{"formula": "AgMnInSe3", "sg": "P1, No. 1", "xc": "GGA-PBEsol", "volume [Å³ per atom]": 25.9}